First-principles data

Formula & Case & Functional & Remark & Removal energy of the most easily removed site found, with surface species providing any ligands [eV] \\
\hline
Ge(111)-Cl surface with 1.6 nm⁻² of additional adsorbed Cl on top of one Cl per top Ge atom & removal of one surface atom as GeCl4(g), 1.25 nm² surface cell & r2SCAN+rVV10 & not checked against measurements; a rebuilt layer, which a real surface needn't reach; an upper bound & 1.59 \\